Calculated properties

Compound	Space group	Theory	V/N [Å³/atom]
InGa2B2As5	R3m	PBEsol	19.9